Computed values

an isolated pair of neutral Se and Os atoms, lowest electronic state found, relative to the separate atoms; scalar-relativistic r2SCAN (remark: not checked against measurements; lacks spin-orbit coupling, which matters here); two-body interaction energy at 1.8 Å separation -0.417 eV; two-body interaction energy at 2 Å separation -3.333 eV
Cl–Rb pair (neutral atoms, isolated), lowest electronic state found, relative to the separated-atom limit; scalar-relativistic PBE0 (remark: not checked against measurements); two-body interaction energy at 1.1 Å separation 86.10 eV; two-body interaction energy at 1.2 Å separation 57.90 eV; two-body interaction energy at 1.3 Å separation 39.76 eV; two-body interaction energy at 1.4 Å separation 28.05 eV; two-body interaction energy at 1.5 Å separation 19.74 eV; two-body interaction energy at 1.6 Å separation 13.26 eV
an isolated pair of neutral Pd and W atoms, lowest electronic state found, relative to the separate atoms; scalar-relativistic CCSD(T) (remark: not checked against measurements; lacks spin-orbit coupling, which matters here); two-body interaction energy at 1.1 Å separation 143.6 eV; two-body interaction energy at 1.2 Å separation 87.97 eV; two-body interaction energy at 1.3 Å separation 53.55 eV; two-body interaction energy at 1.4 Å separation 32.18 eV; two-body interaction energy at 1.5 Å separation 18.85 eV; two-body interaction energy at 1.6 Å separation 10.66 eV
K–Xe pair (neutral atoms, isolated), lowest electronic state found, relative to the separated-atom limit; scalar-relativistic ωB97M-V (remark: not checked against measurements); two-body interaction energy at 1.2 Å separation 98.47 eV; two-body interaction energy at 1.3 Å separation 70.67 eV; two-body interaction energy at 1.4 Å separation 52.10 eV; two-body interaction energy at 1.5 Å separation 38.53 eV; two-body interaction energy at 1.6 Å separation 28.80 eV; two-body interaction energy at 1.8 Å separation 16.13 eV
Ni–Y pair (neutral atoms, isolated), lowest electronic state found, relative to the separated-atom limit; scalar-relativistic CCSD(T) (remark: not checked against measurements); two-body interaction energy at 0.8 Å separation 299.1 eV; two-body interaction energy at 0.9 Å separation 172.9 eV; two-body interaction energy at 1.3 Å separation 21.50 eV; two-body interaction energy at 1.4 Å separation 11.78 eV; two-body interaction energy at 1.5 Å separation 5.813 eV; two-body interaction energy at 1.6 Å separation 2.198 eV
Zn–Cd pair (neutral atoms, isolated), lowest electronic state found, relative to the separated-atom limit; scalar-relativistic Hartree-Fock (remark: not checked against measurements); two-body interaction energy at 2.4 Å separation 1.212 eV; two-body interaction energy at 2.6 Å separation 0.760 eV; two-body interaction energy at 2.8 Å separation 0.497 eV; two-body interaction energy at 3 Å separation 0.326 eV
an isolated pair of neutral Ar and Hf atoms, lowest electronic state found, relative to the separate atoms; scalar-relativistic ωB97M-V (remark: not checked against measurements; lacks spin-orbit coupling, which matters here); two-body interaction energy at 2.8 Å separation 0.307 eV; two-body interaction energy at 3 Å separation 0.197 eV; two-body interaction energy at 3.25 Å separation 0.112 eV; two-body interaction energy at 3.5 Å separation 0.046 eV
Ne–Mg pair (neutral atoms, isolated), lowest electronic state found, relative to the separated-atom limit; scalar-relativistic ωB97M-V (remark: not checked against measurements); two-body interaction energy at 2.4 Å separation 0.307 eV; two-body interaction energy at 2.6 Å separation 0.185 eV; two-body interaction energy at 2.8 Å separation 0.107 eV; two-body interaction energy at 3 Å separation 0.058 eV; two-body interaction energy at 3.25 Å separation 0.023 eV
N–Ag pair (neutral atoms, isolated), lowest electronic state found, relative to the separated-atom limit; scalar-relativistic LDA (remark: not checked against measurements); two-body interaction energy at 0.45 Å separation 911.1 eV; two-body interaction energy at 0.5 Å separation 675.9 eV; two-body interaction energy at 0.6 Å separation 369.8 eV; two-body interaction energy at 0.7 Å separation 205.3 eV; two-body interaction energy at 0.8 Å separation 117.8 eV; two-body interaction energy at 0.9 Å separation 69.58 eV
an isolated pair of neutral Ni and Zn atoms, lowest electronic state found, relative to the separate atoms; scalar-relativistic LDA (remark: not checked against measurements); two-body interaction energy at 1.2 Å separation 32.13 eV; two-body interaction energy at 1.3 Å separation 18.99 eV; two-body interaction energy at 1.4 Å separation 10.90 eV; two-body interaction energy at 1.5 Å separation 5.881 eV; two-body interaction energy at 1.6 Å separation 2.785 eV; two-body interaction energy at 1.8 Å separation -0.194 eV
Li–Hf pair (neutral atoms, isolated), lowest electronic state found, relative to the separated-atom limit; scalar-relativistic ωB97M-V (remark: not checked against measurements; lacks spin-orbit coupling, which matters here); two-body interaction energy at 1.3 Å separation 9.050 eV; two-body interaction energy at 1.4 Å separation 6.208 eV; two-body interaction energy at 1.5 Å separation 4.379 eV; two-body interaction energy at 1.6 Å separation 3.169 eV; two-body interaction energy at 1.8 Å separation 1.748 eV; two-body interaction energy at 2 Å separation 0.707 eV
Be–P pair (neutral atoms, isolated), lowest electronic state found, relative to the separated-atom limit; scalar-relativistic PBE0 (remark: not checked against measurements); two-body interaction energy at 0.3 Å separation 698.1 eV; two-body interaction energy at 0.35 Å separation 497.7 eV; two-body interaction energy at 0.4 Å separation 359.6 eV; two-body interaction energy at 0.45 Å separation 263.4 eV; two-body interaction energy at 0.5 Å separation 196.0 eV; two-body interaction energy at 0.6 Å separation 114.0 eV
Rb–Sr pair (neutral atoms, isolated), lowest electronic state found, relative to the separated-atom limit; scalar-relativistic PBE0 (remark: not checked against measurements); two-body interaction energy at 1.3 Å separation 71.26 eV; two-body interaction energy at 1.4 Å separation 50.89 eV; two-body interaction energy at 1.5 Å separation 36.81 eV; two-body interaction energy at 1.6 Å separation 26.90 eV; two-body interaction energy at 1.8 Å separation 14.77 eV; two-body interaction energy at 2 Å separation 8.458 eV
an isolated pair of neutral Cl and Pd atoms, lowest electronic state found, relative to the separate atoms; scalar-relativistic LDA (remark: not checked against measurements); two-body interaction energy at 1.2 Å separation 38.63 eV; two-body interaction energy at 1.3 Å separation 23.17 eV; two-body interaction energy at 1.4 Å separation 13.18 eV; two-body interaction energy at 1.5 Å separation 6.664 eV; two-body interaction energy at 1.6 Å separation 2.454 eV; two-body interaction energy at 1.8 Å separation -1.843 eV
F–Hf pair (neutral atoms, isolated), lowest electronic state found, relative to the separated-atom limit; scalar-relativistic Hartree-Fock (remark: not checked against measurements; lacks spin-orbit coupling, which matters here); two-body interaction energy at 0.8 Å separation 162.4 eV; two-body interaction energy at 0.9 Å separation 95.22 eV; two-body interaction energy at 1 Å separation 56.79 eV; two-body interaction energy at 1.1 Å separation 33.31 eV; two-body interaction energy at 1.2 Å separation 18.46 eV; two-body interaction energy at 1.3 Å separation 8.881 eV
B–Bi pair (neutral atoms, isolated), lowest electronic state found, relative to the separated-atom limit; scalar-relativistic CCSD(T) (remark: not checked against measurements; lacks spin-orbit coupling, which matters here); two-body interaction energy at 1.4 Å separation 8.732 eV; two-body interaction energy at 1.5 Å separation 4.576 eV; two-body interaction energy at 1.6 Å separation 1.860 eV; two-body interaction energy at 1.8 Å separation -0.843 eV; two-body interaction energy at 2 Å separation -1.678 eV
an isolated pair of neutral H and Fe atoms, lowest electronic state found, relative to the separate atoms; scalar-relativistic Hartree-Fock (remark: not checked against measurements); two-body interaction energy at 0.05 Å separation 5226.7 eV; two-body interaction energy at 0.07 Å separation 3311.8 eV; two-body interaction energy at 0.1 Å separation 1964.1 eV; two-body interaction energy at 0.125 Å separation 1388.6 eV; two-body interaction energy at 0.15 Å separation 1031.7 eV; two-body interaction energy at 0.2 Å separation 621.5 eV
Zn–Rh pair (neutral atoms, isolated), lowest electronic state found, relative to the separated-atom limit; scalar-relativistic CCSD(T) (remark: not checked against measurements; less sure, as one determinant describes the pair poorly); two-body interaction energy at 1.2 Å separation 55.47 eV
Cs–La pair (neutral atoms, isolated), lowest electronic state found, relative to the separated-atom limit; scalar-relativistic r2SCAN (remark: not checked against measurements; r2SCAN's free La atom has a configuration that isn't the lowest in CCSD(T)); two-body interaction energy at 2 Å separation 11.94 eV; two-body interaction energy at 2.2 Å separation 5.732 eV; two-body interaction energy at 2.4 Å separation 2.519 eV; two-body interaction energy at 2.6 Å separation 0.911 eV; two-body interaction energy at 2.8 Å separation 0.115 eV; two-body interaction energy at 3 Å separation -0.259 eV
As–Au pair (neutral atoms, isolated), lowest electronic state found, relative to the separated-atom limit; scalar-relativistic r2SCAN (remark: not checked against measurements); two-body interaction energy at 1.4 Å separation 30.49 eV; two-body interaction energy at 1.5 Å separation 17.95 eV; two-body interaction energy at 1.6 Å separation 9.920 eV; two-body interaction energy at 1.8 Å separation 1.563 eV; two-body interaction energy at 2 Å separation -1.614 eV; two-body interaction energy at 2.2 Å separation -2.566 eV
isolated system of two neutral tungsten atoms, lowest electronic state found, relative to the separated-atom limit; scalar-relativistic Hartree-Fock (remark: not checked against measurements); two-body interaction energy at 0.45 Å separation 7245.8 eV; two-body interaction energy at 0.5 Å separation 5087.2 eV; two-body interaction energy at 0.6 Å separation 2571.9 eV; two-body interaction energy at 0.7 Å separation 1383.8 eV; two-body interaction energy at 0.8 Å separation 781.3 eV; two-body interaction energy at 0.9 Å separation 453.4 eV
Ar–Ti pair (neutral atoms, isolated), lowest electronic state found, relative to the separated-atom limit; scalar-relativistic ωB97M-V (remark: not checked against measurements); two-body interaction energy at 1.8 Å separation 4.398 eV; two-body interaction energy at 2 Å separation 2.121 eV; two-body interaction energy at 2.2 Å separation 1.118 eV; two-body interaction energy at 2.4 Å separation 0.676 eV; two-body interaction energy at 2.6 Å separation 0.456 eV; two-body interaction energy at 2.8 Å separation 0.315 eV
an isolated pair of neutral N and Zr atoms, lowest electronic state found, relative to the separate atoms; scalar-relativistic PBE0 (remark: not checked against measurements); two-body interaction energy at 1 Å separation 34.28 eV; two-body interaction energy at 1.1 Å separation 16.74 eV; two-body interaction energy at 1.2 Å separation 6.435 eV; two-body interaction energy at 1.3 Å separation 0.340 eV; two-body interaction energy at 1.4 Å separation -3.200 eV; two-body interaction energy at 1.5 Å separation -5.108 eV
As–In pair (neutral atoms, isolated), lowest electronic state found, relative to the separated-atom limit; scalar-relativistic LDA (remark: not checked against measurements); two-body interaction energy at 2.2 Å separation -1.937 eV; two-body interaction energy at 2.4 Å separation -2.397 eV
Be–Ba pair (neutral atoms, isolated), lowest electronic state found, relative to the separated-atom limit; scalar-relativistic LDA (remark: not checked against measurements); two-body interaction energy at 2.6 Å separation 0.006 eV
Be–Pd pair (neutral atoms, isolated), lowest electronic state found, relative to the separated-atom limit; scalar-relativistic ωB97M-V (remark: not checked against measurements); two-body interaction energy at 0.9 Å separation 49.37 eV; two-body interaction energy at 1 Å separation 28.85 eV; two-body interaction energy at 1.1 Å separation 16.60 eV; two-body interaction energy at 1.2 Å separation 9.198 eV; two-body interaction energy at 1.3 Å separation 4.655 eV; two-body interaction energy at 1.4 Å separation 1.830 eV
Si–Sb pair (neutral atoms, isolated), lowest electronic state found, relative to the separated-atom limit; scalar-relativistic PBE0 (remark: not checked against measurements); two-body interaction energy at 0.7 Å separation 483.4 eV; two-body interaction energy at 0.8 Å separation 293.7 eV; two-body interaction energy at 0.9 Å separation 181.9 eV; two-body interaction energy at 1 Å separation 116.4 eV; two-body interaction energy at 1.1 Å separation 76.61 eV; two-body interaction energy at 1.2 Å separation 51.27 eV
Ge–Tc pair (neutral atoms, isolated), lowest electronic state found, relative to the separated-atom limit; scalar-relativistic MP2 (remark: not checked against measurements); two-body interaction energy at 1.8 Å separation 0.209 eV; two-body interaction energy at 2 Å separation -1.428 eV
Ti–In pair (neutral atoms, isolated), lowest electronic state found, relative to the separated-atom limit; scalar-relativistic CCSD(T) (remark: not checked against measurements); two-body interaction energy at 0.7 Å separation 588.5 eV; two-body interaction energy at 0.8 Å separation 356.4 eV; two-body interaction energy at 0.9 Å separation 227.4 eV; two-body interaction energy at 1 Å separation 150.4 eV; two-body interaction energy at 1.1 Å separation 101.2 eV; two-body interaction energy at 1.2 Å separation 68.52 eV
Nb–Ta pair (neutral atoms, isolated), lowest electronic state found, relative to the separated-atom limit; scalar-relativistic MP2 (remark: not checked against measurements; lacks spin-orbit coupling, which matters here); two-body interaction energy at 1.1 Å separation 122.9 eV; two-body interaction energy at 1.2 Å separation 72.01 eV; two-body interaction energy at 1.3 Å separation 40.49 eV
Ti–Kr pair (neutral atoms, isolated), lowest electronic state found, relative to the separated-atom limit; scalar-relativistic Hartree-Fock (remark: not checked against measurements); two-body interaction energy at 2 Å separation 4.691 eV; two-body interaction energy at 2.2 Å separation 2.654 eV; two-body interaction energy at 2.4 Å separation 1.624 eV; two-body interaction energy at 2.6 Å separation 1.075 eV; two-body interaction energy at 2.8 Å separation 0.754 eV; two-body interaction energy at 3 Å separation 0.542 eV
F–Se pair (neutral atoms, isolated), lowest electronic state found, relative to the separated-atom limit; scalar-relativistic PBE0 (remark: not checked against measurements); two-body interaction energy at 1 Å separation 38.78 eV; two-body interaction energy at 1.1 Å separation 20.12 eV; two-body interaction energy at 1.2 Å separation 9.341 eV; two-body interaction energy at 1.3 Å separation 3.156 eV; two-body interaction energy at 1.4 Å separation -0.323 eV; two-body interaction energy at 1.5 Å separation -2.191 eV